Calculated properties

Crystal & Symmetry & System & Method & Remark & Result \\
\hline
Li$_2$Ca$_6$Tl(11-20) slab & P-62m, #189 & - & RPBE & - & energy of nitrogen adsorption with the revised Perdew–Burke–Ernzerhof (RPBE) functional -1.81 eV \\
NaCuZnGa$_3$(010) slab & C2/m, #12 & - & RPBE & relaxed again to a volume 9% larger than its try's & energy of nitrogen adsorption with the revised Perdew–Burke–Ernzerhof (RPBE) functional 0.53 eV \\
Zr4FeCo & I422 & (110) surface & RPBE & - & energy of nitrogen adsorption with the revised Perdew–Burke–Ernzerhof (RPBE) functional -2.05 eV \\
MgZn2-type CeOs$_2$(10-12) slab & - & slab: large & RPBE & - & energy of nitrogen adsorption with the revised Perdew–Burke–Ernzerhof (RPBE) functional -1.33 eV; energy of oxygen adsorption with the revised Perdew–Burke–Ernzerhof (RPBE) functional -1.61 eV; nitrogen adsorption energy minus oxygen adsorption energy calculated with the RPBE functional 0.28 eV \\
Tm$_2$V$_3$Ge$_4$(010) slab & Pnma, #62 & - & RPBE & - & energy of nitrogen adsorption with the revised Perdew–Burke–Ernzerhof (RPBE) functional -1.09 eV \\
TiCoBi & F-43m, #216 & - & RPBE & −0.06 eV on another face & energy of nitrogen adsorption with the revised Perdew–Burke–Ernzerhof (RPBE) functional -0.81 eV \\
TmRuP & Pnma & (101) surface & RPBE & - & energy of nitrogen adsorption with the revised Perdew–Burke–Ernzerhof (RPBE) functional -0.62 eV \\
Sc$_{16}$O$_{15}$(10-14) slab & R-3m, #166 & - & RPBE & - & energy of nitrogen adsorption with the revised Perdew–Burke–Ernzerhof (RPBE) functional -3.45 eV \\
hcp yttrium(0001) slab & - & - & RPBE & - & energy of nitrogen adsorption with the revised Perdew–Burke–Ernzerhof (RPBE) functional -2.63 eV \\
TbHfON & R3m & (0001) surface & RPBE & - & energy of nitrogen adsorption with the revised Perdew–Burke–Ernzerhof (RPBE) functional -1.31 eV \\
ThNi(101) slab & Pnma, #62 & - & RPBE & - & energy of nitrogen adsorption with the revised Perdew–Burke–Ernzerhof (RPBE) functional -2.79 eV \\
Sr4Ga3Ge & Pmm2 & (001) surface & RPBE & - & energy of nitrogen adsorption with the revised Perdew–Burke–Ernzerhof (RPBE) functional -0.14 eV \\
Tb$_4$FeGa$_6$Ge$_6$(111) slab & Im-3m, #229 & - & RPBE & - & energy of nitrogen adsorption with the revised Perdew–Burke–Ernzerhof (RPBE) functional 0.35 eV \\
Sc2SbTe & R-3m & (10-14) surface & RPBE & - & energy of nitrogen adsorption with the revised Perdew–Burke–Ernzerhof (RPBE) functional 0.12 eV \\
Co$_2$AlSi$_2$ & P-3m1, #164 & - & RPBE & +0.14 eV on another face & energy of nitrogen adsorption with the revised Perdew–Burke–Ernzerhof (RPBE) functional 1.06 eV \\
Fe$_3$Co(100) slab & P4/mmm, #123 & - & RPBE & - & energy of nitrogen adsorption with the revised Perdew–Burke–Ernzerhof (RPBE) functional -0.82 eV \\
ScCoAl(100) slab & Amm2, #38 & - & RPBE & - & energy of nitrogen adsorption with the revised Perdew–Burke–Ernzerhof (RPBE) functional -1.19 eV \\
TiNb2C2 & Fddd & - & RPBE & −2.80 eV on another face & energy of nitrogen adsorption with the revised Perdew–Burke–Ernzerhof (RPBE) functional -3.02 eV \\
AuInO$_2$(0001) slab & P6$_3$/mmc, #194 & - & RPBE & - & energy of nitrogen adsorption with the revised Perdew–Burke–Ernzerhof (RPBE) functional 2.14 eV \\
HfTaC2 & R-3m & (10-14) surface & RPBE & - & energy of nitrogen adsorption with the revised Perdew–Burke–Ernzerhof (RPBE) functional 0.44 eV \\
Ru$_3$Ir$_7$ & C2/m, #12 & - & RPBE & - & energy of nitrogen adsorption with the revised Perdew–Burke–Ernzerhof (RPBE) functional -0.46 eV \\
ScPdP(210) slab & Pnma, #62 & - & RPBE & - & energy of nitrogen adsorption with the revised Perdew–Burke–Ernzerhof (RPBE) functional 0.17 eV \\
Ca7Sn3O2 & Cmmm & (010) surface & RPBE & - & energy of nitrogen adsorption with the revised Perdew–Burke–Ernzerhof (RPBE) functional 0.36 eV \\
MnP-type NiSi & Pnma & (011) surface & RPBE & - & energy of nitrogen adsorption with the revised Perdew–Burke–Ernzerhof (RPBE) functional 0.49 eV \\